{"formula": "NaPbBi", "sg": "Cmc21", "xc": "r2SCAN+rVV10", "ε_2^inter(0.5 eV)": 3.8, "ε_2^inter(0.75 eV)": 3.8, "ε_2^inter(1 eV)": 4.6, "ε_2^inter(1.25 eV)": 18, "ε_2^inter(1.5 eV)": 35, "ε_2^inter(2 eV)": 25}
{"formula": "Hf3NbAl8", "sg": "R3m", "xc": "r²SCAN", "ε_2^inter(3 eV)": 18, "ε_2^inter(5 eV)": 12}
{"formula": "La2Ir2Al", "sg": "Cmce", "xc": "r²SCAN", "ε_2^inter(0.5 eV)": 56, "ε_2^inter(0.75 eV)": 34, "ε_2^inter(1 eV)": 28, "ε_2^inter(1.25 eV)": 24, "ε_2^inter(1.5 eV)": 23, "ε_2^inter(2 eV)": 18}
{"formula": "CaNiAl3", "sg": "I4mm", "xc": "r²SCAN", "ε_2^inter(0.5 eV)": 55, "ε_2^inter(0.75 eV)": 42, "ε_2^inter(1 eV)": 35, "ε_2^inter(1.25 eV)": 24, "ε_2^inter(1.5 eV)": 17, "ε_2^inter(2 eV)": 12}